Simulation summary

HSE06 run on MnP-type FeAs (Pnma, orthorhombic), (001)-oriented surface, 8.9 Å thin film (remark: not the ground state; doubtful) finished: workfunction = 4.81 eV